| crystal | system | theory | remark | result |
|---|---|---|---|---|
| bond-switching model of amorphous SiO₂ at normal density | reaction Si-O + H2 → Si-H + H-O of one molecule with one Si-O bond, in the transition-state structure for one 1.64 Å bond of the attacked SiO4 unit, selected for a low-energy TS, the leaving O bridging 2 Si at an angle of 129° | r2SCAN+rVV10 | the glass is a bond-switching model | Bader atomic charge Q of the attacked silicon centre 3.20 e; QTAIM charge of the leaving O atom -1.54 e; Bader charge q of the attacking H from the incoming molecule -0.58 e; Bader effective charge of the H atom that undergoes transfer 0.55 e |
| H-free a-SiO_xC_y with 9 at.% C (cell composition Si₄₂C₁₀O₆₄) | reaction Si-C + H2S → Si-SH + H-C of one molecule with one Si-C bond, at one 2.05 Å bond picked for a low transition state, with the attacked Si bonded to 2 O and 2 C, and the leaving C to 4 Si at angles of 100°, 101° and 113° to the bond, before the molecule comes | r2SCAN+rVV10 | the glass is a bond-switching model | Bader atomic charge Q of the attacked silicon centre 2.95 e; QTAIM charge of the leaving C atom -2.66 e |